Computed values

* orthorhombic HfTaB4 (Immm, orthorhombic): DFT-r2SCAN phonon-limited resistivity at 300 K 7.3 μΩ cm
* orthorhombic TiNbNi (Ima2, orthorhombic): DFT-PBEsol phonon-limited resistivity at 300 K 64.7 μΩ cm